Computed values

1. buckled-dimer Si0.5Ge0.5(100)p(2×2) surface without adsorbates, surface Si atom (bonded to 2 Si and Ge, and to N of the adsorbate; 0.6 Å below the adsorbate-free surface's top heavy atom) beside reacted SiMe2(NMe2)2 (split into C4H12NSi (on Ge and Si) and C2H6N (on Si)), coverage = 0.82/nm2: HSE06 ΔSCF on r2SCAN+rVV10 geometries (remark: its lab check passed, but had no case like this; one random arrangement of the alloy; other products may be lower) Si 2p3/2 binding energy (referenced to the vacuum level of the adsorbate-free surface, calibrated to one measured line) 104.80 eV, ΔE_B(Si 2p3/2) relative to the substrate line 0.58 eV